First-principles data

| Formula | Case | Method | Remark | Result |
|---|---|---|---|---|
| gaseous C7H5N2 (SMILES N#Cc1ccc([NH])cc1) | - | ωB97M-V//ωB97X-D3(BJ) | not checked against measurements | AIE 8.54 eV |
| diamond (carbon) | B_i, +1 charge state, excluding phonon scattering by free carriers | PBEsol (partly with r2SCAN force constants) + T-matrix and Boltzmann transport | the same calculation in r2SCAN missed its lab check on dopants that give free carriers; from a small supercell, whose images affect the defect strongly | defect density threshold for 10% suppression of κph at T = 300 K 1.3e+18 per cm³; defect density threshold for 50% suppression of κph at T = 300 K 1.8e+19 per cm³ |
| a single Mo adatom on Re(0001) | - | r2SCAN+rVV10 | - | adatom–Re bond length (shortest) at the lowest-barrier diffusion transition state 2.34 Å; height above the topmost atom of the clean surface at the saddle point of the lowest-barrier hop 1.83 Å; q_Bader(TS), lowest-barrier hop 0.21 e; adatom spin moment magnitude (Hirshfeld) at the lowest-barrier hopping saddle point 0.00 μB |
| a-HfO2 (6.7 OH/nm²) | reaction O-H* + HfCpCl3 → O-Hf(C5H5)Cl2* + HCl (HfCpCl3 = trichloro(cyclopentadienyl)hafnium) at a full inhibitor layer of bis(dimethylamino)dimethylsilane (bound by SiMe2(NMe2)2 + H* → SiC4H12N* + C2H7N; 1.7 per nm²), less one molecule per cell,, in-plane cell area 1.19 nm² | rev-vdW-DF2//r2SCAN+rVV10 | not checked against measurements; one patch of a glass that a learned potential made | reaction energy before product desorption, relative to the separated reactants -0.63 eV |